{"formula": "ordered Sn0.5Ge0.5O2", "sg": "P21/c", "case": "(001) face, 5.1 Å thick film", "xc": "DFT-PBE", "mean nearest-neighbor separation [Å]": 1.864, "extent of the slab's atomic coordinates along the surface normal [Å]": 4.341, "separation of the closest pair of atoms [Å]": 1.785}
{"formula": "Au3In", "sg": "I4/mmm", "case": "(100) face, 6.2 Å thick film", "xc": "PBE+D3(BJ)", "E_vac − E_F [eV]": 4.49}
{"formula": "Mg3ZnO4", "sg": "R-3m", "xc": "DFT (LDA)", "remark": "doubtful: it includes the strain energy of another functional's geometry", "formation energy per atom [eV/atom]": -2.53}
{"formula": "Co (cobalt)", "case": "film, in (0001) orientation,, thickness t ≈ 14 Å", "xc": "revPBE", "magnetization M [μB/atom]": 1.67}